Relaxed structures from a DFT study of the gas-phase ligand exchange Zr(N(CH3)2)4 + BH3 → ZrH(N(CH3)2)3 + BH2N(CH3)2

They can include metastable forms and fragments. Learned potentials proposed many of the starting structures.

An intermediate (1 B, 8 C, 27 H, 4 N and 1 Zr atoms, singlet), relaxed in ωB97X-D3(BJ):
41
pbc="F F F"
Zr -0.17 0.129 -0.172
C 0.354 0.268 3.038
H -0.74 0.186 2.984
H 0.768 -0.72 3.296
H 0.613 0.977 3.846
N 0.881 0.732 1.754
C 2.343 0.786 1.776
H 2.767 -0.209 1.989
H 2.698 1.49 2.55
H 2.717 1.122 0.8
C -1.913 2.427 -1.703
H -1.554 2.874 -2.652
H -3.02 2.401 -1.752
H -1.624 3.097 -0.881
N -1.358 1.113 -1.49
C -1.686 0.163 -2.536
H -1.226 -0.826 -2.327
H -2.777 -0.009 -2.622
H -1.31 0.481 -3.529
C 2.366 -1.563 -0.798
H 2.418 -2.393 -1.53
H 2.038 -1.996 0.161
H 3.399 -1.186 -0.652
N 1.465 -0.517 -1.229
C 1.88 0.081 -2.484
H 1.183 0.881 -2.779
H 1.912 -0.663 -3.305
H 2.89 0.531 -2.409
C -0.695 -2.502 1.346
H 0.39 -2.351 1.473
H -1.136 -2.565 2.361
H -0.834 -3.489 0.862
N -1.278 -1.43 0.569
C -2.711 -1.583 0.413
H -3.128 -0.744 -0.165
H -3.229 -1.602 1.393
H -2.971 -2.524 -0.113
B 0.223 2.063 1.275
H 0.383 3.037 1.969
H 0.656 2.244 0.122
H -0.988 1.788 1.152
